Computed values

| formula | space group | method | remark | result |
|---|---|---|---|---|
| Cr$_{3}$FeS$_{6}$ | R$\bar{3}$ | DFT-r2SCAN | - | calculated E$_{g}$ (direct) 0.33 eV |
| RbMnO2 | P21/m | r²SCAN+U+rVV10 | - | formation enthalpy -1.88 eV per atom |
| InBO2 | R3 | DFT-r2SCAN | - | cell volume per atom 15.2 Å3/atom |
| HoSeF | Pnma | DFT-HSE06 | 4f levels left out | calculated E$_{g}$ (direct) 4.20 eV |